tetragonal SrTiO3 in I4/mcm, Os on the Ti site, charge -1, spin 1/2, about C4h symmetry, nucleus: Ti with 6 O at 1.90 to 1.99 Å, 3.89 Å from the atom with the most spin, mean of 4 alike by DFT-HSE06 (remark: hardly checked against measurements for such a metal; some of the distortion may be the host's own) → isotropic ⁴⁷Ti hyperfine coupling a 0.97 MHz, axial ⁴⁷Ti hyperfine coupling b (A∥ = a + 2b) 0.38 MHz
rutile TiO2 in P4_2/mnm, Mg on the Ti site neighboring an O vacancy, charge +1, spin 1/2, about C1 symmetry, nucleus: Ti with 5 O at 1.75 to 1.99 Å, 1.99 Å from the atom with the most spin by DD-PBE0 on HSE06 geometries (remark: this charge is never the stable one) → isotropic ⁴⁷Ti hyperfine coupling a 4.31 MHz, axial ⁴⁷Ti hyperfine coupling b (A∥ = a + 2b) -0.17 MHz, quadrupole coupling eQVzz/h of ⁴⁷Ti 54.0 MHz, net spin on the atom (in its Voronoi cell) -0.031 electrons
baddeleyite-type HfO2, Sc on the Hf site neighboring Ti on the Hf site, charge 0, spin 1/2, about C1 symmetry, nucleus: Ti with 7 O at 1.82 to 2.36 Å, part of the defect, 4.23 Å from the atom with the most spin by DFT-HSE06 (remark: transition-metal guests' couplings missed their lab check; a lower, rearranged state exists) → isotropic ⁴⁷Ti hyperfine coupling a -0.02 MHz, axial ⁴⁷Ti hyperfine coupling b (A∥ = a + 2b) -0.04 MHz